First-principles data

Mn3Sb (space group No. 63), constrained to the Mn3As lattice
functional: PBEsol+DMFT
long-time d-shell moment in the paramagnet (maximum over sites): 3.266 μ_B
max. d-shell μ_inst: 3.457 μ_B

wurtzite beryllium oxide, -1.2% axial strain in the [1-100] direction
functional: r2SCAN+rVV10
hole effective mass (harmonic mean over directions): 1.179 m_e
E(ε) − E(0): 1.410 meV atom⁻¹
uniaxial stress σ (positive in tension): -5.047 GPa

AsGeS3 (space group No. 12), constrained to the SiAsS3 lattice
functional: HSE06 hybrid DFT
absorption edge at α = 10 μm⁻¹: 2.684 eV
R(589 nm): 30.37 %
RI at 589 nm: 3.455
RI at 193 nm: 1.931
optical extinction coefficient at a wavelength of 193 nm: 2.090
expt.: AsGeS3 (amorphous): refractive index 2.369 (at 632.8 nm, before light exposure, film under 100 nm thick, ellipsometry)

C32H26N2O4 (space group No. 2)
functional: rVV10
a-axis length: 4.478 Å
b-axis lattice constant: 8.981 Å
unit-cell edge length c: 14.22 Å
density: 1.510 g/cm3
average distance from each atom to its closest neighbor: 1.181 Å

Fr3HCl2 (space group P-3m1)
functional: r2SCAN meta-GGA
arithmetic mean of the Voigt and Reuss shear moduli: 5.50 GPa
polycrystalline Young's modulus (Hill): 14.19 GPa
C11: 17.31 GPa
C12: 6.52 GPa
C13: 9.34 GPa

Al2In6O (space group No. 225), constrained to the Sc6Al2O lattice
functional: DFT (PBEsol)
polycrystalline longitudinal sound velocity: 4.198 km/s
isotropic aggregate V_S: 1.416 km/s
Debye temperature from elastic constants: 180.8 K

B4CCl6O (space group No. 160), external pressure of 1 GPa
functional: r2SCAN+D3(BJ)
remark: doubtful
hole effective mass (harmonic mean over directions): 5.683 m_e

NiPdSi (space group No. 129)
functional: DFT-LDA
atomic volume: 12.2 Å3/atom